DFT results

Q: What does PET-OMAD-S+D3(BJ) (machine-learned potential) give for TaAlBa2O6 (Fm-3m)?
A: The lowest q = 0 optical phonon frequency ν_opt (minus sign if imaginary) is 137.2 1/cm, the mean phonon thermal conductivity κph at a temperature of 300 K is 9.495 W/mK and the average lattice thermal conductivity of the isotopically pure crystal at 300 K is 9.542 W/mK.

Task: estimate the HSE06 result for ZrYB4 (P6/mmm).
Answer: lowest q = 0 optical phonon frequency ν_opt (minus sign if imaginary) 198.8 1/cm

Task: estimate the HSE06 result for Ti6O (P-31m) (+1.2% uniaxial strain along [0001]).
Answer: lowest q = 0 optical phonon frequency ν_opt (minus sign if imaginary) 171.8 1/cm

Q: What does PBEsol give for AuAgY2Te (P-6m2) (under 1.5 GPa pressure)?
A: The lowest q = 0 optical phonon frequency ν_opt (minus sign if imaginary) is 43.48 1/cm.

Task: estimate the r2SCAN result for PdNi2Cr (P4/mmm).
Answer: lowest q = 0 optical phonon frequency ν_opt (minus sign if imaginary) 169.5 1/cm

Q: What does PBEsol give for Fe2O5 (C2/m) (lattice parameters set to Ru2O5 values)?
A: The lowest q = 0 optical phonon frequency ν_opt (minus sign if imaginary) is -374.3 1/cm.

Q: What does PBEsol give for AgRbBr2 (R-3m)?
A: The lowest q = 0 optical phonon frequency ν_opt (minus sign if imaginary) is 57.41 1/cm, the average high-frequency dielectric constant is 3.857, the polarization-averaged long-wavelength refractive index is 1.964 and the double refraction (ne − no) is -0.116.

Task: estimate the PET-OMAD-S (machine-learned potential) result for Sc3Sb2Se (Immm) (-3.6% uniaxial deformation along [100], cell otherwise fixed).
Answer: lowest q = 0 optical phonon frequency ν_opt (minus sign if imaginary) 42.54 1/cm

Task: estimate the PBEsol+D3(BJ) result for PbCl4 (C2/c) (at 4.5 GPa).
Answer: lowest q = 0 optical phonon frequency ν_opt (minus sign if imaginary) 36.21 1/cm

Q: What does MACE-MPA-0+D3(BJ) (machine-learned potential) give for ordered Sr2BO3Br0.5Cl0.5 (P3m1)?
A: The lowest q = 0 optical phonon frequency ν_opt (minus sign if imaginary) is 63.46 1/cm.

Task: estimate the PBEsol result for BiCdCs (P4/nmm) (shear strain of +3.6% between the [100] and [001] directions).
Answer: lowest q = 0 optical phonon frequency ν_opt (minus sign if imaginary) 23.71 1/cm

Q: What does MACE-MPA-0 (machine-learned potential) give for MgSc2ZrN4 (I-42m)?
A: The lowest q = 0 optical phonon frequency ν_opt (minus sign if imaginary) is 192.5 1/cm.

Task: estimate the r2SCAN+D3(BJ) result for 3R-NbSe2 (R3m) (-0.5% uniaxial deformation along [11-20]).
Answer: lowest q = 0 optical phonon frequency ν_opt (minus sign if imaginary) 134.5 1/cm

Task: estimate the r2SCAN result for In2AuTi (P4/mmm).
Answer: lowest q = 0 optical phonon frequency ν_opt (minus sign if imaginary) 56.41 1/cm

Task: estimate the r2SCAN result for ordered Mg0.2Cd0.2Zn0.6S (R3m) (-1% uniaxial deformation along [1-100]).
Answer: lowest q = 0 optical phonon frequency ν_opt (minus sign if imaginary) 35.50 1/cm

Q: What does optB88-vdW give for LiZn2AlSe4 (I-4)?
A: The lowest q = 0 optical phonon frequency ν_opt (minus sign if imaginary) is 63.49 1/cm.

Task: estimate the PBEsol result for ordered Cd0.75Zn0.25Te (P-43m).
Answer: lowest q = 0 optical phonon frequency ν_opt (minus sign if imaginary) 34.41 1/cm, mean phonon thermal conductivity κph at a temperature of 300 K 5.229 W/mK and average lattice thermal conductivity of the isotopically pure crystal at 300 K 5.307 W/mK

Task: estimate the r2SCAN result for Al2In2NP3 (Pmm2) (+3% uniaxial deformation along [010], cell otherwise fixed).
Answer: lowest q = 0 optical phonon frequency ν_opt (minus sign if imaginary) 72.84 1/cm

Q: What does LDA give for ordered Al2As0.5Sb0.5Bi (P2/m) (under 2 GPa pressure)?
A: The lowest q = 0 optical phonon frequency ν_opt (minus sign if imaginary) is -27.70 1/cm.

Task: estimate the PBEsol result for CuZnGa (P-62m).
Answer: lowest q = 0 optical phonon frequency ν_opt (minus sign if imaginary) 78.60 1/cm, phonon-limited basal-plane resistivity at 300 K 11.85 uOhm cm, c-axis ρe-ph at 300 K 11.60 uOhm cm, electron-phonon interaction constant lambda 0.512 and 300 K electron mean free path 10.65 nm

Q: What does HSE06 give for TaRuCo (P63/mmc) (+3% uniaxial strain along [0001], other dimensions held)?
A: The lowest q = 0 optical phonon frequency ν_opt (minus sign if imaginary) is 97.23 1/cm.

Task: estimate the PBEsol result for Mn2AlB2 MAB phase (Cmmm) (-2% uniaxial strain along [100]).
Answer: lowest q = 0 optical phonon frequency ν_opt (minus sign if imaginary) 207.9 1/cm

Q: What does MACE-MPA-0 (machine-learned potential) give for ordered Hg0.5Zn0.5Se (I-42d) (under 4.5 GPa pressure)?
A: The lowest q = 0 optical phonon frequency ν_opt (minus sign if imaginary) is 21.36 1/cm.

Q: What does MACE-MPA-0 (machine-learned potential) give for PdTiZr (P4/nmm)?
A: The lowest q = 0 optical phonon frequency ν_opt (minus sign if imaginary) is 73.62 1/cm.

Task: estimate the PET-MAD-S 1.6 (machine-learned potential) result for CsF3 (R-3m).
Answer: lowest q = 0 optical phonon frequency ν_opt (minus sign if imaginary) 100.2 1/cm

Q: What does PET-MAD-S 1.6 (machine-learned potential) give for L21 VGaFe2 ((001)-plane biaxial strain: -2.25%, cell clamped out of plane)?
A: The lowest q = 0 optical phonon frequency ν_opt (minus sign if imaginary) is 252.1 1/cm.

Q: What does r2SCAN give for Sb4GaPAs4 (R3m) (lattice parameters set to In4GaPAs4 values)?
A: The lowest q = 0 optical phonon frequency ν_opt (minus sign if imaginary) is -45.15 1/cm.

Q: What does r2SCAN give for In3Sc2AlN6 (P3m1)?
A: The lowest q = 0 optical phonon frequency ν_opt (minus sign if imaginary) is 72.66 1/cm, the mean phonon thermal conductivity κph at a temperature of 300 K is 5.448 W/mK, the in-plane (⊥ c) lattice thermal conductivity at 300 K is 6.035 W/mK and the average lattice thermal conductivity of the isotopically pure crystal at 300 K is 5.451 W/mK.

Task: estimate the MACE-MPA-0 (machine-learned potential) result for Cu2Ti3 (I4/mmm) (under 4 GPa pressure).
Answer: lowest q = 0 optical phonon frequency ν_opt (minus sign if imaginary) 144.7 1/cm

Q: What does PET-OMat-S (machine-learned potential) give for BaSr2ZrAl2O9 (P-3m1)?
A: The lowest q = 0 optical phonon frequency ν_opt (minus sign if imaginary) is 98.08 1/cm.

Q: What does r2SCAN give for NbCsNa2O4 (I-42m)?
A: The lowest q = 0 optical phonon frequency ν_opt (minus sign if imaginary) is 91.45 1/cm, the average high-frequency dielectric constant is 2.831, the polarization-averaged long-wavelength refractive index is 1.683 and the double refraction (ne − no) is 0.016.

Q: What does HSE12 give for SnCd7 (Fm-3m)?
A: The lowest q = 0 optical phonon frequency ν_opt (minus sign if imaginary) is 40.06 1/cm.